First-principles data

| compound | space group | case | method | remark | result |
|---|---|---|---|---|---|
| Mo (molybdenum) | Im-3m, No. 229 | (100) cleavage through a layer of substitutional Mn on Mo sites, Mn areal density 2.52 nm⁻², i.e. 1 per 4 in-plane primitive cells, uncharged cell, interlayer spacing 1.58 Å at the cut | PBEsol on rescaled r²SCAN geometries | not checked against measurements; may be of another magnetic state | W_sep(with Mn) − W_sep(pure) per Mn atom for rigid cleavage -1.08 eV; ideal cleavage strength (rigid separation, estimated at the opening where the r2SCAN stress peaks) 40.7 GPa; relative change in maximum cleavage stress with respect to the pristine crystal, estimated at the separation where the r²SCAN traction peaks -3.6 % |
| monoclinic hafnia | P21/c, No. 14 | Lu at the Hf position next to Lu at the Hf position, net spin moment: 1 μB for charge -1, 0 μB for charge -2, metastable defect configuration for charge -2 | HSE06 hybrid DFT | one charge is never the lowest (negative U); the pair isn't bound at some charges; such values missed their lab check | effective vibrational energy ħΩ of the charge -1 state along the -1/-2 configuration coordinate 25 meV; relaxation energy in charge state -2, from the equilibrium geometry of charge state -1 1.26 eV; mean number of phonons emitted (Huang–Rhys factor) on relaxing in charge state -2 from the charge -1 geometry 39; effective vibrational energy ħΩ of the charge -2 state along the -1/-2 configuration coordinate 28 meV; photoluminescence linewidth at 0 K for recombination of a conduction-band electron with the defect in charge state -1 0.53 eV |
| hydroxylated (0001) surface of α-Al2O3 at a bridging OH coverage of 15.3 nm⁻² | - | gain peak (mostly the O-H stretch of OH bonded to two Al) in the infrared difference spectrum (after less before, reacting groups only, field normal to the surface, 20 cm-1 line width) of the step O-SiMe3* + TiCl4 → O-TiCl3* + SiMe3Cl (earlier: SiMe3(NMe2) binds at O-H and loses NMe2 as HNMe2), 1.4 nm² per periodic cell | r²SCAN+rVV10 | not checked against measurements; the product may have lower forms | IR intensity gain per cell, expressed as a single line of equal peak height 13 km/mol |
| α-cristobalite SiO2(101) with a single-silanol density of 4.9 nm⁻² | - | band of the Si-O stretch of OH bonded to Si (mixed with the bend of OH bonded to Si; motion of the slab's own bonds; 7 modes per cell) at the reacting site before the step O-SiMe3* + WF6 → O-WF5* + SiMe3F (earlier: SiMe3(NMe2) binds at O-H and loses NMe2 as HNMe2), 1.6 nm² per periodic cell | DFT (PBEsol) | such values missed their lab check in r2SCAN+rVV10 | intensity-weighted mean harmonic frequency 904 1/cm |